Calculated properties

Within hybrid DFT (HSE06), Al5 Cu1 Ru4 in P-6m2 is found to have a density of states within about 0.2 eV of the Fermi level of 0.331 states/eV per atom.